formula	space group	system	functional	remark	result
alpha-quartz silicon dioxide	P3<sub>2</sub>21	Al–vacancy defect pair (Al<sub>Si</sub>–V<sub>O</sub>), charge +1, C1 symmetry, atom: the defect's Al, with 3 O as neighbours	PBEsol at r2SCAN's lattice	-	single-atom (Einstein) wavenumber (stiffest axis, with all other atoms held) 667 cm-1
reaction OH* → H* + O* on Sc/Si-terminated ScSi(010) (axes c < a < b)	-	-	optB88-vdW//rev-vdW-DF2	the same calculation in rev-vdW-DF2 missed its lab check; the program warned about an electronic state	activation barrier from the adsorbed reactant 1.20 eV